Within r2SCAN meta-GGA, Cs3LaAsO3(AsO4) (space group P3m1, #156) is found to have a net magnetization of 0.00 μB per atom.
ordered RaTe0.5Se0.5 (space group R-3m, #166) was studied in r2SCAN+rVV10, where its net magnetization equals 0.00 μB per atom.